DFT results

Q: What does VASP (RPBE) give for Pt supported on Re-covered Os(0001) at 170°C under an external strain of −0.6%?
A: The ε_d − E_F is -2.75 eV, the minimum exchange energy with the second layer is 1.09 eV, the E_ads(CO) is -0.953 eV, the stretching frequency ν(M–CO) at the on-top site is 447 cm⁻¹ and the C–O stretch frequency of on-top CO is 2070 cm⁻¹.

Task: estimate the r²SCAN+rVV10 result for a LaHTe(10-11) slab [P63/mmc].
Answer: surface formation energy 0.90 J m-2

Q: What does DFT (r2SCAN) give for SrCeTa2O8 [C2]?
A: The mass density is 7.56 g/cm³, the energy above the convex hull of competing phases is 75 meV/atom and the cohesion energy is 7.03 eV/atom.

Q: What does DFT (r2SCAN) give for Sm6Cu16Al7 [Cm]?
A: The V/N is 16.4 Å3/atom.

Q: What does DFT-PBE give for Th3Si [Pm-3m]?
A: The net spin moment is 0.00 μB per atom.

Task: estimate the PBEsol Born-Oppenheimer dynamics result for In knocked out of InAs at −2.5% strain.
Answer: atomic displacement threshold energy (E_d) 8.39 eV

Task: estimate the DFT (r2SCAN) result for ordered Ba0.5Ca0.5O [Pnma].
Answer: net spin moment 0.00 μB per atom

Task: estimate the r²SCAN+rVV10 result for a BiTeI(11-20) slab [P3m1].
Answer: electron affinity χ from a semilocal functional 4.15 eV and semilocal IP 5.64 eV

Q: What does DFT (r2SCAN) give for LaScO3 [Imma]?
A: The mass density is 5.79 g/cm³, the energy above the convex hull of competing phases is 16 meV/atom and the cohesion energy is 7.11 eV/atom.
Experimentally, LaScO3 (perovskite, Pnma) has a density of 5.786 g/cm³ (from unit-cell volume).

Q: What does HSE06 level and multiphonon plus radiative capture, with detailed balance give for the Sr dopant in Ga30In6N36?
A: The T_peak (DLTS) is 416 K.

Q: What does DFT (r2SCAN) give for Re10Ga11Si9 [P1]?
A: The net spin moment is 0.00 μB per atom.

Q: What does DFT (r2SCAN) give for VAlB [Cmcm]?
A: The mass density is 4.54 g/cm³, the energy above the convex hull of competing phases is 41 meV/atom, the cohesion energy is 5.40 eV/atom and the electronic density of states at the Fermi level N(E_F) is 0.52 per eV per atom.